Computed values

CoMoCu in P4/nmm by DFT (r2SCAN) → ρ_calc 9.625 g cm⁻³, mean distance to the closest neighbouring atom 2.463 angstrom, cell parameter a 3.032 angstrom, c-axis length 8.201 angstrom, mean Co-site bond distance (CN = 9) 2.533 angstrom
CdCN₂ in #119 by DFT (r2SCAN) → ρ_calc 3.784 g cm⁻³, mean distance to the closest neighbouring atom 1.472 angstrom, cell parameter a 3.704 angstrom, c-axis length 9.750 angstrom, mean Cd-site bond distance (CN = 4) 2.214 angstrom
YCdCu in I4mm by DFT (r2SCAN) → ρ_calc 7.089 g cm⁻³, mean distance to the closest neighbouring atom 2.847 angstrom, cell parameter a 3.392 angstrom, c-axis length 10.79 angstrom, mean Cd-site bond distance (CN = 14) 3.206 angstrom
PbZnAg₂Te₄ in #121 by DFT (r2SCAN) → ρ_calc 6.279 g cm⁻³, mean distance to the closest neighbouring atom 2.722 angstrom, cell parameter a 6.381 angstrom, c-axis length 12.97 angstrom, mean Pb-site bond distance (CN = 4) 2.938 angstrom
TiIrAl3 in P3m1 by DFT (r2SCAN) → ρ_calc 6.323 g cm⁻³, mean distance to the closest neighbouring atom 2.579 angstrom, cell parameter a 4.274 angstrom, c-axis length 5.330 angstrom, mean Ir-site bond distance (CN = 11) 2.689 angstrom
B₄NPAs₂ in #6 by DFT (r2SCAN) → ρ_calc 4.456 g cm⁻³, mean distance to the closest neighbouring atom 1.815 angstrom, cell parameter a 5.181 angstrom, lattice parameter b 3.144 angstrom, c-axis length 5.446 angstrom, β angle of the conventional unit cell 90.19 °
SnGe₃S₂Se₆ in #6 by r2SCAN+D3(BJ) → ρ_calc 5.250 g cm⁻³, mean distance to the closest neighbouring atom 2.516 angstrom, cell parameter a 6.251 angstrom, lattice parameter b 3.611 angstrom, c-axis length 12.26 angstrom, β angle of the conventional unit cell 90.29 °
PbSn₂Ca₃S₆ in #12 by DFT (r2SCAN) → ρ_calc 4.316 g cm⁻³, mean distance to the closest neighbouring atom 2.871 angstrom, cell parameter a 12.95 angstrom, lattice parameter b 5.788 angstrom, c-axis length 8.195 angstrom, β angle of the conventional unit cell 108.4 °